Crystal & Space group & Functional & Remark & Result \\
\hline
rhombohedral AgF2H & R-3m, no. 166 & GGA-PBEsol & doubtful & hole mass (harmonic mean over directions) 5.105 m_e \\
MnVCl4I2 & C2/m & HSE & doubtful: it includes the strain energy of another functional's geometry & formation energy -1.2 eV per atom \\
trigonal MgCdSeTe & P3m1, no. 156 & GGA-PBEsol & doubtful & long-wavelength refractive index (mean over directions) 2.583 \\
orthorhombic Au3Li4 & Immm, no. 71 & PET-OMat-S (machine-learned potential) & - & shear modulus (Hill average) 18.19 GPa; Young's modulus (Hill average) 48.85 GPa; Poisson's ratio (Hill average) 0.343; longitudinal speed of sound in a polycrystal 2.817 km/s; transverse speed of sound in a polycrystal 1.378 km/s; elastic Debye temperature 185.5 K \\